Computed values

With B3LYP-D4/C-PCM, we obtain for the second transition state in the aqueous oxidation of the Si-H bond of Si(SiH3)3-H (a cluster model of silicon) by HO2⁻ (2 further explicit waters, etchant at 1 mol/L, multistep oxidation; at this point: H-O forms, Si-H breaks, O-O breaks and H transfer) a Si–H distance to the leaving group of 1.600 Å and an imag. freq. (abs. value) of 694 cm-1.